Calculated properties

HSE06 hybrid DFT run on Be2CuGaS4 [No. 121] finished: orientationally averaged effective hole mass (harmonic average) = 0.550 m_e